DFT results

compound; case; method; remark; frequency of the soft mode polarized along a [cm⁻¹]; soft phonon frequency for polarization along b [cm⁻¹]; soft TO mode frequency for E ∥ c [cm⁻¹]; soft-mode fraction of the ionic dielectric tensor component ε_ion,aa; soft-mode fraction of the ionic dielectric constant along b; proportion of the ionic dielectric response along c arising from the soft phonon
anatase polymorph of TiO2 with 1 Mg and 2 Ta incorporated substitutionally at Ti sites for every 8 formula units; most stable of the configurations considered, cell and ions relaxed without stress, Cm (No. 8), a ≤ b along the ideal anatase axes; r2SCAN+rVV10; "this method missed its lab check; the cell is polar, so this may be a frozen ferroelectric's response"; 94; 51; 319; 0.22; 0.18; 0.10
perovskite-type SrTiO3/BaZrO3 superlattice with (001) interfaces; 2 and 2 cation planes in turn, stress-free, space group Pc, pseudocubic axes a ≤ b; DFT-PBEsol; "the same calculation in r2SCAN+rVV10 missed its lab check; the cell is polar, so this may be a frozen ferroelectric's response; omits the quantum motion that keeps real SrTiO3 non-polar"; 126; 126; 182; 0.09; 0.09; 0.37
rutile TiO2 with 2 Sc for Ti and 1 O vacancy in 8 formula units; lowest arrangement found, (110) film at 0% biaxial strain, space group Imm2, the ideal rutile cell's axes a ≤ b; DFT (LDA); "the same calculation in r2SCAN+rVV10 missed its lab check; for one orientation of the dopants; r2SCAN+rVV10 missed a lab check of how strain shifts anatase's soft mode; undoped rutile TiO2 comes out much too soft"; 225; 225; 275; 0.39; 0.39; 0.50
TiO2 in the rutile structure with Al on 2 of the Ti sites and 1 O site left vacant in 16 formula units; lowest arrangement found, (101) film clamped to the lattice of IrO2, space group Cm, the ideal rutile cell's axes; r2SCAN+rVV10; "this method missed its lab check; the rutile cell can't hold a distortion that may lower it; functionals give different space groups; for one orientation of the dopants; the cell is polar, so this may be a frozen ferroelectric's response; r2SCAN+rVV10 missed a lab check of how strain shifts anatase's soft mode; undoped rutile TiO2 comes out much too soft"; 85; 85; 43; 0.43; 0.36; 0.75
rutile modification of TiO2; (100) film at -1% biaxial strain, space group Pnnm, the ideal rutile cell's axes; r2SCAN+rVV10; "this method missed its lab check; r2SCAN+rVV10 missed a lab check of how strain shifts anatase's soft mode; undoped rutile TiO2 comes out much too soft"; 118; 133; 137; 0.98; 0.98; 1
TiO2 (anatase, 16 f.u.) with 2 of the Ti sites occupied by Ga and 1 of the O sites vacant; lowest-energy config. found, stress = 0, SG P2/m, ideal anatase axes, a ≤ b; DFT-PBEsol; the same calculation in r2SCAN+rVV10 missed its lab check; 256; 226; 315; 0.54; 0.56; 0.32
CaO in the B1 (NaCl) phase; stress-free, space group Fm-3m, pseudocubic axes a ≤ b ≤ c; DFT (LDA); the same calculation in r2SCAN+rVV10 missed its lab check; 291; 291; 291; 1; 1; 1
SrZrO3 (perovskite); (001)-oriented film under -3% biaxial strain, space group P21/m, pseudocubic setting with a ≤ b; DFT (LDA); "the same calculation in r2SCAN+rVV10 missed its lab check; r2SCAN+rVV10 missed a lab check of how strain shifts anatase's soft mode"; 137; 85; 95; 0.19; 0.13; 0.20